## cubic LiCu3TiTe4 in P-43m, no. 215
MS-B86bl results
onset of strong absorption (10 per μm): 1.714 eV
reflectance at 589 nm: 46.12 %
refractive index at 589 nm: 3.780
extinction coefficient at 589 nm: 2.283
refractive index at 193 nm: 1.971
extinction coefficient at 193 nm: 1.882

## monoclinic La3Zn8In3 in C2/m, no. 12, Pb_In defect (8-fold site), 1 of 6 replaced
LDA results
remark: doubtful: it includes the strain energy of another functional's geometry
substitution energy: 0.2 eV

## orthorhombic HfWMo2Si8 in Cmmm, no. 65, C_i[0] defect, calculated in a cell of 24 atoms
PBEsol results
density of states within about 0.4 eV of the Fermi level: 0.288 states/eV per atom

## tetragonal LaRuFeP2 in I-4m2, no. 119
PBEsol results
density of states within about 0.4 eV of the Fermi level: 0.602 states/eV per atom

## hexagonal Fr3As in P6_3/mmc, no. 194, (0001) facet, d_slab = 11.3 Å
PET-MAD-S 1.6 (machine-learned potential) results
surface energy: 0.2 J/m2

## rhombohedral bismuth sulfide (Bi2S3) in R-3c, no. 167, (0001) facet, d_slab = 12.4 Å
PBEsol results
electron affinity: 3.6 eV

## cubic VWMoMn in F-43m, no. 216, Ti_V defect, 1 of 8 replaced
PBEsol results
remark: doubtful
substitution energy: -0.4 eV

## tetragonal SrCa2Zn2 in I4/mmm, no. 139, (100) facet, d_slab = 9.8 Å
r²SCAN+SOC results
work function: 2.7 eV

## monoclinic TiCu3O4 in Cm, no. 8, (010) facet, d_slab = 7.3 Å
r2SCAN results
density of states within about 0.2 eV of the Fermi level: 0.467 states/eV per atom

## rhombohedral MgIn2SnO6 in R3, no. 146, Xe_i[0] defect, calculated in a cell of 40 atoms
HSE06 results
calculated widest gap near the Fermi level: 2.958 eV
calculated gap between filled and empty levels: 2.958 eV

## AgIn4 in I4/m, (001) surface, 4.9 Å film
r2SCAN results
remark: doubtful
work function: 4.2 eV

## tetragonal ZrNi2Cu in I4/mmm, no. 139, (100) facet, d_slab = 3.8 Å
BEEF-vdW results
remark: doubtful: it includes the strain energy of another functional's geometry
surface energy: 1.9 J/m2

## tetragonal NbPt6Ga in P4/mmm, no. 123, V_Ga[0] defect, calculated in a cell of 32 atoms
r2SCAN results
mean outward shift of the defect site's first shell of neighbours: -0.015 Å
largest shift of a host atom: 0.059 Å

## WAlO4 in P21/c, (001) surface, 10.0 Å film
HISS results
remark: doubtful
calculated band gap: 0.3 eV

## orthorhombic WNiAl in Cmmm, no. 65
r2SCAN results
lattice constant a: 4.053 Å
lattice constant b: 9.840 Å
lattice constant c: 4.060 Å
density: 11.06 g/cm³
mean distance to the nearest neighbour: 2.530 Å
shortest distance between two atoms: 2.491 Å

## rhombohedral Ag3AuSe2 in R32, no. 155, (10-10) facet, d_slab = 8.4 Å
r2SCAN results
remark: doubtful: it includes the strain energy of another functional's geometry
surface energy: 0.2 J/m2

## monoclinic HfPt3S8 in C2/m, no. 12, Bi_Pt defect (site 2 of 2), 1 of 9 replaced
rVV10 results
remark: doubtful
net spin moment of the cell: 0.341 μB
largest spin moment on one atom: 0.038 μB

## monoclinic W3MoC2 in P2/m, no. 10, V_C[0] defect (site 2 of 4), calculated in a cell of 36 atoms
SOGGA results
density of states within about 0.4 eV of the Fermi level: 0.501 states/eV per atom

## cubic CaZnSn in F-43m, no. 216
vdW-DF-cx results
remark: doubtful: it includes the strain energy of another functional's geometry
formation energy: -0.5 eV/atom

## wurtz-stannite Cu2CdSiS4, Pd_Cd defect, 1 of 4 replaced
HSE06 results
calculated widest gap near the Fermi level: 1.576 eV
calculated gap between filled and empty levels: 0.536 eV
observed: undoped Cu2CdSiS4 (orthorhombic, Pmn21): band gap 2.45 eV

## cubic MgRhCoSi in F-43m, no. 216, (110) facet, d_slab = 4.1 Å
LDA results
work function: 4.4 eV

## AlBN2 in P-4m2, neutral N vacancy (next to 4 B), 32-atom cell, from the pure elements
r2SCAN results
formation energy: 6.6 eV

## orthorhombic RuNiCu in Imm2, no. 44, (010) facet, d_slab = 9.0 Å
optB86b-vdW results
work function: 5.2 eV

## tetragonal SrMg2InSn in I4mm, no. 107, Na_Sr defect, 1 of 9 replaced
AM05 results
remark: doubtful: it includes the strain energy of another functional's geometry
substitution energy: 1.5 eV